First-principles data

* Y<sub>5</sub>HfP<sub>6</sub>(010) surface [C2/m, No. 12], 11.7 Å film: r2SCAN+SOC vacuum work function 3.22 eV
* HfNb<sub>2</sub>Sb(001) surface [Cmcm, No. 63], 5.3 Å film: PBEsol vacuum work function 3.88 eV
* Pd<sub>2</sub>CuIn<sub>4</sub>(10-11) surface [R-3m, No. 166], 7.3 Å film: HSE06 vacuum work function 4.05 eV
* KPbBi(11-20) surface [P6<sub>3</sub>mc, No. 186], 9.3 Å film: PBEsol (remark: doubtful) vacuum work function 2.27 eV